Computed values

According to B3LYP-D4/C-PCM with no outer waters, [MoO2(C6H5O)(OH)(H2O)2] (solvent: water) (distorted octahedral, singlet, ligand bound by 1 phenolic O; ligand, in any protonation state: phenolate) has an internuclear distance between the most positively charged H and the O bonded to it of 0.971 Å, a zero-point vibrational energy (ZPVE) of 428.2 kJ/mol and a coordination number of Mo of 6.
According to B3LYP-D4/C-PCM with no outer waters, [Zr(OH)4(H2O)2] (solvent: water) (distorted octahedral structure, 2S + 1 = 1) has an internuclear distance between the most positively charged H and the O bonded to it of 0.970 Å, a zero-point vibrational energy (ZPVE) of 250.1 kJ/mol and a coordination number of Zr of 6.